Computed values

[r2SCAN meta-GGA] luzonite AlGa3As4 [No. 215]: atomic volume = 22.8 Å³/atom
[SevenNet-l3i5 (machine-learned potential)] Ga6AlP3As4 [No. 160], -1% equibiaxial strain in (0001): atomic volume = 22.1 Å³/atom
[DFT (PBEsol)] In2GaP3 [I-4m2], -1% biaxial strain in the (001) plane: strain along the (001) plane normal = 1.028 %
[rev-vdW-DF2] GeSc2SeTe3, sheet, -0.5% biaxial strain in its plane: average nearest-neighbor distance ⟨d_NN⟩ = 2.780 Å, height difference Δz between the highest and lowest atoms = 11.06 Å, shortest Te–neighbor distance in the first coordination shell = 2.773 Å, maximum distance from Te to its first-shell neighbors = 3.021 Å
[DFT (PBE)] CaMgSn2 [No. 123], in the unit cell of CaZnSn2: computed bandgap = 0.00 eV
[rev-vdW-DF2] fluorite-type LaH2 [No. 225] (remark: without LO-TO splitting): ω_max(Γ) = 965 1/cm
[DFT (PBEsol)] Zr10AlGaSi6 [No. 162]: formation enthalpy = -0.80 eV atom⁻¹
[DFT (PBE)] NbWS4 [No. 187]: DOS within ~0.2 eV of E_F = 0.415 states/eV per atom
[DFT (PBEsol)] Pd3Nb2S8 [No. 55], in the unit cell of Pd3Nb2Se8: computed E_g^dir = 0.942 eV
[MACE-MPA-0+D3(BJ) (machine-learned potential)] AlGaO3 [No. 161], uniaxial strain ∥ [0001]: +0.5%: atomic volume = 9.2 Å³/atom
[DFT (PBEsol)] Ti2O3 [No. 167], in the unit cell of V2O3: average nearest-neighbor distance ⟨d_NN⟩ = 1.940 Å, average nearest-neighbor distance at the 6-coordinate Ti site = 1.977 Å
[PBE+D3(BJ)] Ge2CO2 [I-4m2], +1% biaxial strain in the (001) plane (remark: without LO-TO splitting): ω_max(Γ) = 760 1/cm